Computed values

[rev-vdW-DF2] Sb adatom defect in free-standing monolayer WS2 (2H phase) (remark: not checked against measurements): binding energy of the free neutral atom to the sheet (positive if bound) = 0.29 eV
[HSE06] Au adatom defect in free-standing monolayer MoS2 (2H phase) (remark: not checked against measurements): binding energy of the free neutral atom to the sheet (positive if bound) = 0.44 eV